Compound  Symmetry  System  Method  Calculated band-gap energy [eV]  experiment
monoclinic C2HgN2O2  C2/m, no. 12  -  rev-vdW-DF2  2.23  -
Al2Te3  I41md  +2.4% uniaxial strain along [110]  revPBE0  3.14  unstrained Al2Te3 (phase not stated): band gap 2.4 eV